First-principles data

[PET-OMat-S (machine-learned potential)] Pu2Rh2In (P4/mbm): atomic volume = 21.1 Å^3/atom